First-principles data

orthorhombic Ag2CdO4C (110) surface (space group No. 51); r2SCAN+rVV10 (remark: perhaps lowered by a distortion); γ_surf 0.71 J/m^2
Ag2Nb2O7 (space group R3m), (0001) surface; r²SCAN; γ_surf 0.53 J/m^2